First-principles data

Formula, Case, Functional, Remark, Ead (negative values indicate attraction to the surface) [eV]
SF₆ on amorphous SiO₂ with 4.1 OH/nm², "molecular adsorption, coverage 0.69 nm⁻²", rev-vdW-DF2//r2SCAN+rVV10, "the same calculation in r2SCAN+rVV10 missed its lab check; one small patch, and a learned potential made the glass; the surface is metastable, as it has a lower form", -0.32